{"formula": "InAl6Sb7", "sg": "R3m", "xc": "PET-OMat-S+D3(BJ) (machine-learned potential)", "incompressibility [GPa]": 52}
{"formula": "PdFeOTe", "sg": "P4/nmm, no. 129", "xc": "DFT (r2SCAN)", "remark": "doubtful: it relaxed to a cell whose proportions differ from the given one's by over 8%", "incompressibility [GPa]": 88}
{"formula": "ordered Sn0.5Si2.5Pb", "sg": "Cm, no. 8", "xc": "DFT (PBEsol)", "incompressibility [GPa]": 59}
{"formula": "Hf3MoCN3", "sg": "Pm-3m, no. 221", "xc": "DFT (PBEsol)", "incompressibility [GPa]": 285}